Crystal  Space group  System  Theory  Remark  ΔHf [eV per atom]
WHfO₄  #123  -  revTPSS  doubtful: it includes the strain energy of another functional's geometry  -2.38
ordered Ge₀.₈Sn₀.₂  #12  -  LDA  -  0.03
Ti₇C₂N₅  #12  C2/m order with 43% unlike pairs  PBEsol  -  -1.65
ZrCs₂F₄I₂  #123  -  r2SCAN  -  -2.54